Q: What does r²SCAN + spin-orbit coupling give for electron transport in tetragonal TaAgF6 (space group P42/mcm) (remark: The electrons are so heavy that they may hop rather than move in bands, which the calculation assumes)?
A: The Seebeck coefficient S at T = 600 K and doping concentration 1e+18 cm⁻³ is -794 μV K⁻¹, the Seebeck coefficient S at T = 600 K and doping concentration 1e+19 cm⁻³ is -596 μV K⁻¹, the Seebeck coefficient S at T = 600 K and doping concentration 1e+20 cm⁻³ is -398 μV K⁻¹ and the Seebeck coefficient S at T = 600 K and doping concentration 1e+21 cm⁻³ is -210 μV K⁻¹.

Task: estimate the HSE06 + spin-orbit coupling result for free holes in orthorhombic Sn2CaO3 (space group Pnma).
Answer: Seebeck coefficient S at T = 600 K and doping concentration 1e+18 cm⁻³ 687 μV K⁻¹, Seebeck coefficient S at T = 600 K and doping concentration 1e+19 cm⁻³ 489 μV K⁻¹, Seebeck coefficient S at T = 600 K and doping concentration 1e+20 cm⁻³ 293 μV K⁻¹ and Seebeck coefficient S at T = 600 K and doping concentration 1e+21 cm⁻³ 112 μV K⁻¹

Q: What does r²SCAN + spin-orbit coupling give for electrons in La4Ti3O12 (space group R-3)?
A: The Seebeck coefficient S at T = 600 K and doping concentration 1e+18 cm⁻³ is -841 μV K⁻¹, the Seebeck coefficient S at T = 600 K and doping concentration 1e+19 cm⁻³ is -643 μV K⁻¹, the Seebeck coefficient S at T = 600 K and doping concentration 1e+20 cm⁻³ is -444 μV K⁻¹ and the Seebeck coefficient S at T = 600 K and doping concentration 1e+21 cm⁻³ is -244 μV K⁻¹.

Q: What does r²SCAN + spin-orbit coupling give for electrons in BaLaAuTeSe2 (space group Cmcm)?
A: The Seebeck coefficient S at T = 600 K and doping concentration 1e+18 cm⁻³ is -614 μV K⁻¹, the Seebeck coefficient S at T = 600 K and doping concentration 1e+19 cm⁻³ is -417 μV K⁻¹, the Seebeck coefficient S at T = 600 K and doping concentration 1e+20 cm⁻³ is -225 μV K⁻¹ and the Seebeck coefficient S at T = 600 K and doping concentration 1e+21 cm⁻³ is -63 μV K⁻¹.